First-principles data

Calculations on an O atom (bonded to 1 Ga and 2 Zn; 3.69 Å from the defect) at an O vacancy (charge 0; the missing O was bonded to 2 Ga and 2 Zn; nearest metals Ga at 1.2 Å, Zn at 1.8 Å, Zn at 1.9 Å, Ga at 2.6 Å and Ga at 2.9 Å) in amorphous InGaZnO4 with a low mass density of 5.53 g cm⁻³ with HSE06 on r2SCAN geometries (remark: such values missed their lab check; a learned potential made the glass) yield a quadrupole coupling C_Q of ¹⁷O of 5.30 MHz.